monoclinic SrGe(PO4)2 in C2/m, hole transport by r2SCAN+SOC -> Seebeck coefficient α for a doping density of 1e+18/cm³ at room temperature 670 uV/K, Seebeck coefficient α for a doping density of 1e+19/cm³ at room temperature 473 uV/K, Seebeck coefficient α for a doping density of 1e+20/cm³ at room temperature 279 uV/K, Seebeck coefficient α for a doping density of 1e+21/cm³ at room temperature 105 uV/K
zircon-type ZrSiO4, hole transport by HSE06+SOC -> Seebeck coefficient α for a doping density of 1e+18/cm³ at room temperature 637 uV/K, Seebeck coefficient α for a doping density of 1e+19/cm³ at room temperature 440 uV/K, Seebeck coefficient α for a doping density of 1e+20/cm³ at room temperature 246 uV/K, Seebeck coefficient α for a doping density of 1e+21/cm³ at room temperature 101 uV/K